orthorhombic Zr3N2O3 [Cmc21], -1.5% biaxial strain in the (001) plane | AM05 | electron effective mass: 1.08 m_e
Sc3InN4 [P-43m], +1% biaxial strain in the (111) plane, other dimensions held | PBE | electron effective mass: 0.31 m_e
rhombohedral ZrSiC2 [R3m], +1.6% uniaxial strain along [0001] | PBEsol | electron effective mass: 0.49 m_e
Na2CO3 [C2/m], +1.5% biaxial strain in the (001) plane, other dimensions held | r2SCAN | electron effective mass: 0.61 m_e
rhombohedral MgSiN2 [R3m], +3% biaxial strain in the (0001) plane | rSCAN | electron effective mass: 0.26 m_e
InGa3Se4 [Cm], +1.5% uniaxial strain along [100] | PBE+D3 | electron effective mass: 0.11 m_e
trigonal PbCdS2 [P3m1] | PBE | electron effective mass: 0.42 m_e
Sn3TiS4Se4 [P-3m1] | r²SCAN+D3(BJ) | electron effective mass: 0.55 m_e
Y2ScAlN4 [I4/mmm] | PBE (remark: doubtful) | electron effective mass: 0.25 m_e
trigonal Al3As2Sb [P3m1], -1% biaxial strain in the (0001) plane | PBEsol | electron effective mass: 0.20 m_e
cubic ordered Ba0.5Sr0.5HfO3 [Fm-3m] | r2SCAN | electron effective mass: 0.48 m_e
MgSb2O6 [P-421m] | r2SCAN | electron effective mass: 0.25 m_e
W4Se7S [Cm] | GFN1-xTB (tight binding) (remark: doubtful) | electron effective mass: 0.63 m_e
Pb3Zr2HfO9 [Amm2] | PBE+U | electron effective mass: 0.33 m_e
orthorhombic ordered CsPbCl0.5Br2.5 [Fmm2], -1.6% biaxial strain in the (010) plane | PBEsol | electron effective mass: 0.23 m_e
trigonal ScAl5N6 [P3m1] | LDA | electron effective mass: 0.96 m_e
TlSbO3 [R-3] | PBE | electron effective mass: 0.72 m_e
monoclinic ordered Ge0.25Si0.75O2 [P2/m], -2.4% uniaxial strain along [100] | PBE+D3(BJ) | electron effective mass: 0.47 m_e
monoclinic Hf2N2O [Cm], +4.5% shear strain between [010] and [100] | PBEsol | electron effective mass: 1.14 m_e
tetragonal Y3Si6N11 [P4bm], at 1.5 GPa | PBE (remark: doubtful) | electron effective mass: 2.08 m_e
hexagonal AlBNAs [P-6m2], +0.5% biaxial strain in the (0001) plane | LDA | electron effective mass: 0.24 m_e
orthorhombic ordered Ti0.5Hf0.5O2 [Cmmm], +1.6% biaxial strain in the (001) plane | LDA | electron effective mass: 0.89 m_e
orthorhombic Pb2TiSnO6 [Pmm2] | PBEsol | electron effective mass: 0.60 m_e
trigonal ScBN2 [P3m1] | PBEsol (remark: doubtful) | electron effective mass: 0.92 m_e